Simulation summary

With GGA-PBEsol, we obtain for tetragonal PtNiSi (P4_2/mmc) an out-of-plane (c-axis) ρλ product of 6.595 10⁻¹⁶ Ω m².
With r2SCAN+rVV10+SOC, we obtain for rhombohedral CrSe2 (R-3m) a net spin moment of 0.76 μ_B/atom.
Calculations on monoclinic K3Tl2InI6 (Cm) with GGA-PBEsol yield a one-third of the trace of the high-frequency dielectric tensor of 4.241 and an orientationally averaged refractive index in the long-wavelength limit of 2.059.
Calculations on monoclinic Ba2Ca2SiGeSe8 (Pm) with r²SCAN yield a mh* (harmonic average over directions) of 0.617 m_e.
With HSE, we obtain for trigonal Cu3Ir4Ga2 (P-3m1) a mean density of states in a window of roughly ±0.2 eV centred on EF of 0.458 states/eV per atom.
With PET-OMat-S (machine-learned potential), we obtain for orthorhombic KLiCu2Br4 (I222) (remark: without LO-TO splitting) a maximum zone-center phonon frequency (no LO-TO splitting) of 296 cm⁻¹.
Calculations on orthorhombic Y2Ni2Ga (Immm) with GGA-PBEsol (remark: without LO-TO splitting) yield a maximum zone-center phonon frequency (no LO-TO splitting) of 217 cm⁻¹.
With r²SCAN, we obtain for β-HgS (F-43m) (+2% biaxial strain parallel to (001)) an elastic strain energy of 2.294 meV atom⁻¹ and a mean in-plane stress (negative in compression) of 0.719 GPa.
Calculations on tetragonal SiGe (P-4m2) (+3% [100] uniaxial strain) with GFN1-xTB (tight binding) yield an elastic strain energy of 6.286 meV atom⁻¹ and an applied uniaxial stress (σ > 0 for tension) of 2.811 GPa.
Calculations on Hg5S4Se (R3m) with HSE yield a ΔHf of -0.26 eV atom⁻¹.
With mBEEF, we obtain for trigonal Ba2H3Cl (P-3m1) (remark: doubtful) a mh* (harmonic average over directions) of 0.503 m_e.
Calculations on orthorhombic LaYMn2Co2As4 (C222) (at the lattice parameters of LaYMn2Co2P4) with DFT-LDA yield a mean density of states in a window of roughly ±0.2 eV centred on EF of 0.529 states/eV per atom.
Calculations on tetragonal ZrNi2Si2 (I4/mmm) (+2.4% biaxial strain parallel to (001)) with SevenNet-l3i5 (machine-learned potential) (remark: without LO-TO splitting) yield a maximum zone-center phonon frequency (no LO-TO splitting) of 477 cm⁻¹.
With v2-sregTM, we obtain for tetragonal MnZnCo2Se4 (P-42m) a mean density of states in a window of roughly ±0.4 eV centred on EF of 0.637 states/eV per atom, an electron spin polarization in an energy window around EF of -4.05 % and a highest spin magnetic moment among all atomic sites of 4.071 μB.
With DD-RSH-CAM, we obtain for rhombohedral MgCdSSe (R3m) (-2.25% equibiaxial strain in (0001), other strain components zero) a calculated minimum direct energy gap of 2.860 eV.
Calculations on lime (CaO) (-3% equibiaxial strain in (111), other strain components zero) with r²SCAN yield an elastic strain energy of 24.89 meV atom⁻¹ and a mean in-plane stress (negative in compression) of -9.785 GPa.